First-principles data

PBEsol predicts that W incorporated on the Mo sublattice (W_Mo) in trigonal TiNbMo [No. 156] (1 out of 9) has a density of states N(E) averaged over approximately EF ± 0.4 eV of 1.148 states/eV per atom.
HSE06 gives orthorhombic NiB [No. 63] a density of states N(E) averaged over approximately EF ± 0.4 eV of 0.192 states/eV per atom.
HSE06 gives Sn incorporated on the Zn sublattice (Sn_Zn) (6-fold site) in cubic Zr₃Zn₃N [No. 227] (1 out of 12) a density of states N(E) averaged over approximately EF ± 0.4 eV of 0.487 states/eV per atom.
GAM predicts that Cd incorporated on the Ru sublattice (Cd_Ru) in tetragonal RuO₂ [No. 136] (25% Cd-doped) (remark: doubtful: the average over energy may be far from the value at the Fermi level itself, and can even change the other way) has a density of states N(E) averaged over approximately EF ± 0.4 eV of 0.652 states/eV per atom.
vdW-DF2 predicts that Cl incorporated on the O sublattice (Cl_O) (next to 2 Ir and 1 W) in orthorhombic IrWO₅ [No. 38] (1 out of 20) has a density of states N(E) averaged over approximately EF ± 0.4 eV of 0.357 states/eV per atom.
HSE06 predicts that C incorporated on the N sublattice (C_N) (next to 1 Hf and 5 Zr) in tetragonal Hf₂Zr₃NbN₆ [No. 99] (16.7% C-doped) has a density of states N(E) averaged over approximately EF ± 0.4 eV of 0.224 states/eV per atom.
rev-vdW-DF2 gives cubic Cr₃Si [No. 223] a density of states N(E) averaged over approximately EF ± 0.4 eV of 0.699 states/eV per atom.
HSE06 predicts that Ag7Cu [Fm-3m] has a density of states N(E) averaged over approximately EF ± 0.4 eV of 0.226 states/eV per atom.